DFT results

r2SCAN predicts that Dy3Ag3Si2Ge [P-62m] has a net spin moment of 1.63 μ_B/atom.
MS1 gives GdKS2 [R-3m] (remark: doubtful: it includes the strain energy of another functional's geometry) an E_form of -1.99 eV per atom.
r2SCAN+D3(BJ) gives ordered SnS1.5Se0.5 [Pm] an energy relative to the Cm ordering of -0.091 meV/atom.
r2SCAN gives LaScRu2O6 [R3] an E_form of -2.31 eV per atom.
r2SCAN+D3(BJ) predicts that Sc2S2Se [R-3m] has a B0 of 41 GPa.
PBEsol+DMFT gives Y2Ir2Co [Immm] (under an applied pressure of 15 GPa) a calculated energy band gap of 0.00 eV.
optB88-vdW gives V3GaC [Cmcm] (at 1.5 GPa) a calculated energy band gap of 0.00 eV.
r2SCAN gives MgSn3 [Pm-3m] (remark: doubtful) an average Fermi velocity of 8.476 10⁵ m/s.
LDA predicts that B1 YN (under biaxial strain of +1.6% in the (110) plane, other dimensions fixed) (remark: without LO-TO splitting) has an ω_max(Γ) of 195 1/cm.
PBEsol predicts that Pb3SnTi2O9 [P4/mmm] (at 1.5 GPa) has an average volume per atom of 12.5 Å3/atom.
PBEsol predicts that Pt2Ni3Al5 [C2/m] (+1.5% isotropic strain within the (001) plane) has an average volume per atom of 13.1 Å3/atom.
HISS predicts that YCo2NiGa4 [R-3m] (-1.5% uniaxial deformation along [0001]) has a calculated energy band gap of 0.00 eV.
SevenNet-0 (machine-learned potential) gives PbCrF6 [R-3m] a lowest ω_opt(Γ) (< 0 if imaginary) of -62.39 1/cm.
MS-B86bl predicts that PdCo4Ag [F-43m] has a density of states within about 0.2 eV of the Fermi energy of 0.909 states/eV per atom, a spin polarization near EF of -67.73 % and a largest atomic spin magnetic moment of 1.938 μ_B.
r2SCAN+D3(BJ) predicts that SiSSe [P21/c] (+1% uniaxial strain along [001]) (remark: doubtful) has a harmonic average of the effective mass of holes over crystal directions of 1.825 m₀.
SevenNet-l3i5 (machine-learned potential) predicts that VNiGe [Pnma] has an E_form of -0.36 eV per atom.
mTASK predicts that MnPd4Pt [C2/m] has a net spin moment of 0.00 μ_B/atom.
AM05 predicts that MgAg2GeTe4 [P1] (remark: doubtful: it includes the strain energy of another functional's geometry) has an energy relative to the I-42m ordering of 0.812 meV/atom.
r2SCAN predicts that Ba2Au6In [Fm-3m] has a density ρ of 11.42 g/cm³, an average distance from each atom to its closest neighbor of 2.934 Å, an a of 9.705 Å and a Ba-site bond length averaged over the 12 nearest neighbours of 3.450 Å.
rev-vdW-DF2 predicts that SnTe2 [P-6m2] (remark: doubtful) has a density of states within about 0.4 eV of the Fermi energy of 0.583 states/eV per atom.
r2SCAN predicts that Ba2CdPb7 [P-4m2] (constrained to the Ba2CdIn7 lattice) has an average distance from each atom to its closest neighbor of 3.070 Å and a d_avg (Pb site to first-shell neighbours) of 2.956 Å.
PBEsol predicts that ZrRuCoMg [F-43m] (remark: without LO-TO splitting) has an ω_max(Γ) of 318 1/cm.
HSE06 gives PbBi2O4 [C2/m] a calculated direct gap Eg,dir of 2.266 eV and a harmonic average of the effective mass of holes over crystal directions of 0.709 m₀.
r2SCAN gives Ti2ScN [R-3m] a density ρ of 4.273 g/cm³, an average distance from each atom to its closest neighbor of 2.333 Å, an a of 3.037 Å, a lattice parameter c of 22.57 Å and a Sc-site bond length averaged over the 12 nearest neighbours of 3.091 Å.
HSE06 gives Ba2PbS3 [P-3m1] (P3m1 atomic arrangement with 33% mixed pairs) a calculated energy band gap of 2.83 eV.
HSE06 gives MoPt4 [I4/mmm] an average volume per atom of 15.0 Å3/atom.
PBEsol predicts that MnRh7 [Fm-3m] has an E_form of -0.06 eV per atom.
r2SCAN gives In8Al2P8BiSb [Pm] (under biaxial strain of +2% in the (010) plane, other dimensions fixed) (remark: doubtful: the k-mesh, or the interpolation on it, may be too coarse) a d_min(Bi–first shell) of 2.706 Å and a distance from Bi to its farthest first-shell neighbor of 2.944 Å.
r2SCAN gives TaNiGa2 [P4/mmm] a density of states within about 0.2 eV of the Fermi energy of 0.488 states/eV per atom, an isotropic shear modulus μ (Hill approximation) of 81.80 GPa, an E_Hill of 212.2 GPa, a second-order elastic constant C11 of 260.5 GPa, a second-order elastic constant C12 of 135.2 GPa and a second-order elastic constant C13 of 126.2 GPa.
PET-OMat-S (machine-learned potential) gives Pt3CuAl4 [Pmmm] an average volume per atom of 14.4 Å3/atom.
r2SCAN0 predicts that ordered GeSe0.5Te0.5 [Cm] has a calculated direct gap Eg,dir of 1.646 eV.
PBEsol predicts that Pt6PbAl [P4/mmm] has a calculated energy band gap of 0.00 eV.